According to r²SCAN+rVV10, the band of the bend of OH bonded to Si (mixed with the Si-O stretch of OH bonded to Si; the higher in wavenumber of 2 such; one mode per cell) at the reacting site before the step O-HfCl3* + tBuOH → O-HfCl2(OtBu)* + HCl (earlier: HfCl4 binds at O-H and loses Cl as HCl) on OH-terminated α-cristobalite SiO₂(101) with 4.9 single Si-OH groups per nm² (1.6 nm² per periodic cell) (remark: such values missed their lab check in r2SCAN+rVV10) has a harmonic vibrational frequency of 911 1/cm.
According to DFT-r2SCAN, a Zn atom (neighbours O at 1.90, 1.97 and 2.05 Å; H at 1.65 Å; nearest metal Zn at 2.99 Å; 1.65 Å from the defect) at interstitial H (charge -1; as H on metal; nearest metals Zn at 1.6 Å, Zn at 1.8 Å, Ga at 2.8 Å, Zn at 2.9 Å and Zn at 2.9 Å) in amorphous Ga-Zn mixed oxide with a molar Ga-to-Zn ratio of 1:1 (remark: such values missed their lab check; a learned potential made the glass; usually not the lowest form at this charge) has a ⁶⁷Zn quadrupolar coupling constant C_Q of 14.9 MHz and a quadrupolar asymmetry parameter η_Q of 0.59.
According to DFT-HSE06, Ca on Zr's site next to interstitial H in monoclinic ZrO2 [P21/c] (charge 0, spin 1/2, about C1 symmetry, nucleus: Ca with 1 H at 2.21 Å and 7 O at 2.22 to 2.50 Å, part of the defect, 2.5 Å from the atom with the most spin) (remark: this charge is never the stable one; the isotropic part lacks core polarization) has an isotropic hyperfine coupling constant a_iso of ⁴³Ca of -0.26 MHz and an anisotropic ⁴³Ca hyperfine constant b (A∥ = a + 2b) of -1.16 MHz.
According to LAK on r²SCAN geometries, Ge-doped BAs (F-43m, 3.12% of B sites substituted, 1.1×10²¹ cm⁻³) (periodic charge-neutral doping, pristine r2SCAN lattice constants, SOC not included) (remark: not checked against measurements) has a height of the Fermi level above the conduction band bottom in the undoped crystal with the same free-electron density and a uniform neutralising background of 0.292 eV.